| formula | symmetry | functional | colour CIELAB (L*) | colour CIELAB (a*) | colour CIELAB (b*) | colour CIELAB (C*) |
|---|---|---|---|---|---|---|
| CrRu6Al5 | Cmmm | DFT (r2SCAN) | 80 | 2 | 4 | 5 |
| PtRhZrMg | F-43m, cubic | DFT (r2SCAN) | 69 | 0.00 | -1 | 1 |
| Al3NiSc | P2_1/m, monoclinic | DFT (r2SCAN) | 77 | 3 | -1 | 3 |
| BaCu4Sb2 | R-3m | DFT (r2SCAN) | 73 | 0.00 | 0.00 | 0.00 |